Simulation summary

Task: estimate the r2SCAN meta-GGA result for triclinic Sn$_3$In$_5$Au$_2$ in P1.
Answer: average volume per atom 25 Å³ per atom

Task: estimate the r2SCAN-L result for rhombohedral Sc$_3$Sb$_2$ in R-3m.
Answer: average volume per atom 26 Å³ per atom

Task: estimate the DFT (PBEsol) result for tetragonal HgTl$_2$SiSe$_4$ in I-42m (at 1 GPa).
Answer: average volume per atom 25 Å³ per atom

Q: What does DFT (PBEsol) give for trigonal MoTa$_5$ in P-3m1?
A: The average volume per atom is 17 Å³ per atom.